r²SCAN gives a neutral tin antisite on the magnesium site (next to 1 Ga, 10 Mg and 1 Sn) in Mg₁₄GaSn (space group P6̄m2, no. 187) (32-atom supercell) a mean outward displacement of first-shell atoms from the defect site of 0.033 Å and a maximum change in position of a host atom of 0.392 Å. HSE gives Y₂ZnIn(1 1 0) surface (space group P4/mmm, no. 123) (7.6 Å thick film) a theoretical Eg of 0.00 eV. r²SCAN predicts that the (10-11) surface of Mn3Fe (space group P63/mmc) (11.5 Å film) has a mean density of states in a window of roughly ±0.2 eV centred on EF of 1.276 states/eV per atom. PET-OMAD-S (machine-learned potential) gives a neutral aluminum vacancy defect (next to 2 As and 2 Sb) in In₄Al₄As₃Sb₅ (space group Fmm2, no. 42) (vs. pure elements, 32 atoms/cell) a defect formation enthalpy ΔHf of 2.45 eV.